## Cr1 Mn3 Te4 (space group P$\bar{3}$m1)
DFT (r2SCAN) results
imaginary dielectric function ε$_{2}$ (interband only) at 3 eV: 12
imaginary dielectric function ε$_{2}$ (interband only) at 5 eV: 9.1